Calculated properties

Ca5In in P4/mmm, #123 by mBEEF => density of states within about 0.4 eV of the Fermi level 0.794 states/eV per atom
powellite (calcium molybdenum oxide), gadolinium-for-calcium substitution (GdCa), sublattice concentration 1/4 by PBEsol+SOC (remark: doubtful: the run may have ended in a false, metastable or unconverged electronic or spin state) => net spin moment of the cell 6.82 μB
BaPtTeO6 in P312, #149 by DFT-PBEsol => bulk modulus 101 GPa
K2CuP in Cmcm, neutral Cu vacancy, 32-atom cell by r2SCAN+D3(BJ) => theoretical widest gap near the Fermi level 0.855 eV, theoretical gap between filled and empty levels 0.126 eV
ordered Cd0.75Zn0.25S0.75Se0.25 in Amm2, #38, gold-for-cadmium substitution (AuCd) (next to 2 S and 2 Se), sublattice concentration 1/12 by r2SCAN+D4 => theoretical widest gap near the Fermi level 0.947 eV, theoretical gap between filled and empty levels 0.000 eV
Nb2V2C3 in C2/m, #12, (001) face, slab thickness = 10.0 Å by DFT-PBEsol => theoretical band gap 0.00 eV
Ca2Pt4CuSi3 in P-4m2, #115, neutral calcium-on-silicon antisite defect (CaSi) (4-fold site), 30-atom host supercell, chemical potentials taken from the elemental phases by DFT-r2SCAN => formation energy 0.82 eV
2H-tantalum(IV) selenide, carbon-for-selenium substitution (CSe), sublattice concentration 1/16 by DFT-r2SCAN (remark: doubtful: the cells may differ in a second way, such as a distortion that only some of them made, so their differences needn't come from the stated change) => density of states within about 0.4 eV of the Fermi level 0.455 states/eV per atom
Cd2HgO3 in Cm, #8, neutral cadmium-site vacancy (VCd), 30 atoms per supercell by DFT-PBEsol (remark: doubtful: the moment doesn't fit the electron count, so bands are partly filled on this k-mesh) => net spin moment of the cell 1.807 μB, largest spin moment on one atom 0.186 μB
La2Zr3Zn2 in R3m, #160 by MACE-MPA-0 (machine-learned potential) (remark: without LO-TO splitting) => highest zone-center phonon 161 cm⁻¹
Al2NP in Pmc2_1, #26 by DFT-PBEsol (remark: without LO-TO splitting) => highest zone-center phonon 661 cm⁻¹
TiMoNi2Al4 in Pmm2, neutral Mo vacancy, 32-atom cell, from the pure elements by DFT-HSE06 (remark: doubtful: it includes the strain energy of another functional's geometry) => formation energy 1.06 eV
Hf4AuGeN2 in P-6m2, #187, (11-20) face, slab thickness = 8.0 Å by HSEsol => theoretical band gap 0.00 eV
CuBiS2 in Fdd2, (100) surface, 5.7 Å film by DFT (LDA) => work function 5.27 eV
Nb2TiVS8 in Cmmm, #65 by MS0 (remark: doubtful: it includes the strain energy of another functional's geometry) => formation energy -0.95 eV per atom
Ni3Fe in P4/mmm, #123, (110) face, slab thickness = 7.0 Å by HSE12s => magnetic moment 1.55 μB per atom
In2AlAs2Sb in I-4m2, #119, (100) face, slab thickness = 8.6 Å by r2SCAN+SOC (remark: doubtful: it includes the strain energy of another functional's geometry) => surface energy 0.55 J/m²
NaAg2PS4 in I-42m, Si substituting for P, 1 in 4 by DFT-PBEsol => substitution energy -0.66 eV
Ni5Ga6 in Immm by DFT-r2SCAN => density of states within about 0.4 eV of the Fermi level 0.402 states/eV per atom
Pb2OF2 in P4_2/nmc, #137, (100) face, slab thickness = 16.3 Å by DFT (LDA) => ionization energy 6.78 eV
LaYNi4Sn2 in P-6m2, #187, (11-20) face, slab thickness = 8.7 Å by DFT-PBEsol => surface energy 1.38 J/m²
Au2CuAg3In8 in P1, #1 by DFT-r2SCAN => volume 21.8 Å³ per atom
Be2CuGaTe4 in I-42m, Pd substituting for Cu, 1 in 4 by DFT-r2SCAN => lattice constant a 5.831 Å, lattice constant c 11.79 Å, mean distance from the doped site to its 4 nearest neighbours 2.616 Å, change in volume per atom 0.349 %
ditantalum silicide (Ta2Si) in I4/mcm, #140, (100) face, slab thickness = 12.3 Å by DFT-HSE06 (remark: doubtful: it includes the strain energy of another functional's geometry) => surface energy 3.53 J/m²